[r2SCAN+rVV10] trigonal Li3Mg6Sb3N2 [No. 164]: G-modulus = 29 GPa, Young's modulus E = 71 GPa
[DFT-r2SCAN] triclinic Nb2V4O9 [No. 1]: G-modulus = 86 GPa, Young's modulus E = 222 GPa